| Compound | Symmetry | System | Functional | Remark | Ionization potential [eV] | lab value |
|---|---|---|---|---|---|---|
| TlCuHfS$_3$ | Cmcm | (110) surface, 10.6 Å film | HSE06 | - | 5.4 | - |
| BeZn2S3 | Imm2 | (010) surface, 11.0 Å film | MGGAC | - | 6.6 | - |
| K$_2$TeBr$_4$I$_2$ | C2/m | (001) surface, 19.3 Å film | HSE06 | - | 6.4 | - |
| K$_2$HOBr | P2$_1$/m | (100) surface, 6.3 Å film | PBEsol | - | 4.5 | - |
| Sb$_4$SeTe$_5$ | - | neutral Vac$_{\mathrm{Te}}$ center (site 2 of 3) in a sheet, 20-atom cell | PBEsol | doubtful | 4.6 | - |
| GaSe | C2/m | 2D slab, 2 layers | PBEsol+D3(BJ) | - | 5.5 | GaSe (phase not stated): ionisation energy = 5.4 eV |
| AsSeCl | - | sheet | LDA | doubtful | 5.9 | - |
| CdTiTeO6 | P312 | (11-20) surface, 7.7 Å film | r2SCAN | - | 7.7 | - |
| TaO$_2$I | Cmcm | 2D slab, 1 layer | r²SCAN+D3(BJ) | - | 5.8 | - |
| Ba2NH | P-3m1 | (11-20) surface, 3.9 Å film | MS1 | - | 1.7 | - |
| ScAsSe | Pnma | (001) surface, 4.5 Å film | LDA | - | 5.6 | - |
| W$_3$Mo$_2$S$_6$Se$_4$ | Cm | 2D slab, 2 layers | rVV10 | - | 5.3 | - |